Simulation summary

crystal, symmetry, functional, remark, formation enthalpy [eV per atom]
CsNaS2, Imm2, DFT (PBEsol), -, -0.82
Y₂Ni₂In, No. 71, HSE06 hybrid DFT, -, -0.53
NiPd₃In₄, No. 229, HSE06 hybrid DFT, doubtful: it includes the strain energy of another functional's geometry, -0.57
BaPdTe₂O₆, No. 15, r2SCAN meta-GGA, -, -1.48
InBr₂I, No. 194, MACE-MPA-0 (machine-learned potential), doubtful: it relaxed to a cell whose proportions differ from the given one's by over 8%, -0.57
Ca₂ZnO₃, No. 36, rev-vdW-DF2, doubtful: it includes the strain energy of another functional's geometry, -2.59
ordered Ba₀.₇₅Sr₀.₂₅O, No. 65, vdW-DF-cx, doubtful: it includes the strain energy of another functional's geometry, -2.93
TiMo₂S₅Se, No. 156, r²SCAN+D3(BJ), -, -1.12
InGaAlAs₃, No. 156, r2SCAN meta-GGA, -, -0.47
PbTe₃, No. 123, SCAN, -, -0.16
MgZrAuAg, No. 216, TM, -, -0.34
MgLaNi₂P₂, No. 164, DFT-LDA, -, -0.97